Simulation summary

* gaseous PtH(CH3)(CO)2: ωB97X-D3(BJ) dipole moment 1.66 D
* gaseous Hf(OSi(OSiH3)3)CpCl2: ωB97X-D3(BJ) dipole moment 3.21 D
* an isolated pair of neutral Mn and Se atoms, lowest electronic state found, positive if the Se end is positive: scalar-relativistic r2SCAN dipole moment μ at an interatomic distance of 0.25 Å -1.00 D, dipole moment μ at an interatomic distance of 0.3 Å -0.21 D, dipole moment μ at an interatomic distance of 0.35 Å 0.83 D, dipole moment μ at an interatomic distance of 0.4 Å 1.43 D, dipole moment μ at an interatomic distance of 0.45 Å 1.65 D, dipole moment μ at an interatomic distance of 0.5 Å 2.77 D
* isolated Al⁰–Te⁰ atom pair, lowest electronic state located, positive if the negative end points away from Te: scalar-relativistic r2SCAN dipole moment μ at an interatomic distance of 1.8 Å -1.44 D, dipole moment μ at an interatomic distance of 2 Å -2.01 D, dipole moment μ at an interatomic distance of 2.2 Å -2.53 D
* gaseous TaO(NEt2)3: PBE0-D3(BJ) dipole moment 3.52 D, highest occupied molecular orbital eigenvalue, ε_HOMO -5.85 eV, calculated energy difference between the LUMO and the HOMO 5.55 eV, zero-point vibrational energy (ZPVE) 1101.6 kJ/mol, S°(298 K) 689 J/(mol K), harmonic frequency of the mode with the highest IR intensity 2981 cm⁻¹
* gaseous Ti(C11H19O4)2(NEt2)2 (C11H19O4 has SMILES CC(C)(C)OC(=O)C=C([O-])OC(C)(C)C), from the crystal with space group P-1, 4 formula units per primitive cell, an ordered model of a disordered crystal: rev-vdW-DF2 dipole moment 0.68 D, ⟨Ti–O⟩ 2.063 Å, ⟨Ti–N⟩ 1.939 Å
* gaseous Li2(diglyme)(hfac)2(H2O), from the crystal with space group P-1, 2 formula units per primitive cell, an ordered model of a disordered crystal: rev-vdW-DF2 dipole moment 8.86 D, ⟨Li–O⟩ 2.038 Å
* gaseous YCl2(NEt2): PBE0-D3(BJ) dipole moment 4.34 D, highest occupied molecular orbital eigenvalue, ε_HOMO -6.37 eV, calculated energy difference between the LUMO and the HOMO 4.58 eV, zero-point vibrational energy (ZPVE) 365.8 kJ/mol, S°(298 K) 469 J/(mol K), harmonic frequency of the mode with the highest IR intensity 2963 cm⁻¹
* an isolated pair of neutral H and He atoms, lowest electronic state found, positive if the He end is positive: scalar-relativistic r2SCAN dipole moment μ at an interatomic distance of 1.2 Å 0.82 D, dipole moment μ at an interatomic distance of 1.3 Å 0.66 D, dipole moment μ at an interatomic distance of 1.4 Å 0.53 D, dipole moment μ at an interatomic distance of 1.5 Å 0.43 D, dipole moment μ at an interatomic distance of 1.6 Å 0.34 D, dipole moment μ at an interatomic distance of 1.8 Å 0.21 D
* gaseous Mo(SiH2Cl)Cl4: ωB97X-D3(BJ) dipole moment 2.89 D
* isolated He⁰–Cl⁰ atom pair, lowest electronic state located, positive if the negative end points away from Cl: scalar-relativistic r2SCAN dipole moment μ at an interatomic distance of 0.6 Å 1.16 D, dipole moment μ at an interatomic distance of 0.7 Å 1.20 D, dipole moment μ at an interatomic distance of 0.8 Å 0.67 D, dipole moment μ at an interatomic distance of 0.9 Å -1.47 D, dipole moment μ at an interatomic distance of 1 Å -2.53 D, dipole moment μ at an interatomic distance of 1.1 Å -1.90 D
* gaseous SnH3Cl, name: chlorotrihydridotin: ωB97M-V without VV10//ωB97X-D3(BJ) dipole moment 2.48 D
* isolated Nb⁰–Pt⁰ atom pair, lowest electronic state located, positive if the negative end points away from Pt: scalar-relativistic r2SCAN dipole moment μ at an interatomic distance of 0.8 Å -2.12 D, dipole moment μ at an interatomic distance of 0.9 Å -1.83 D, dipole moment μ at an interatomic distance of 1 Å -4.62 D, dipole moment μ at an interatomic distance of 1.1 Å -4.86 D, dipole moment μ at an interatomic distance of 1.2 Å -5.02 D, dipole moment μ at an interatomic distance of 1.3 Å 0.28 D
* gaseous Hf(NMe2)(OMe), name: (dimethylamido)(methoxo)hafnium: ωB97M-V without VV10//ωB97X-D3(BJ) dipole moment 1.51 D
* gaseous LuMe2, name: dimethyllutetium: ωB97M-V without VV10//ωB97X-D3(BJ) dipole moment 1.72 D
* gaseous AsBr: PBE0-D3(BJ) dipole moment 1.04 D, highest occupied molecular orbital eigenvalue, ε_HOMO -6.68 eV, calculated energy difference between the LUMO and the HOMO 3.70 eV, zero-point vibrational energy (ZPVE) 1.9 kJ/mol, S°(298 K) 259 J/(mol K), harmonic frequency of the mode with the highest IR intensity 314 cm⁻¹